First-principles data

[DFT-r2SCAN] Ta at the coincidence interface of Cu(111) with bcc Ta(110), substituting on the most compressed Cu site, one solute atom per 0.78 nm², matched at 14:10 surface cells, rotated by 10.2°, Ta strained by 3.1% and -2.7% (remark: not checked against measurements; an idealized interface, with no sites tried inside the Ta): segregation energy from a substitutional site in bulk Cu (negative if bound) = -0.10 eV
[RPBE] Pb solute at the Σ5(210)[001] STGB in fcc Cu, one impurity atom per 0.86 nm² (remark: the same calculation in r2SCAN missed its lab check): segregation energy from a substitutional site in bulk Cu (negative if bound) (most stable site) = -1.01 eV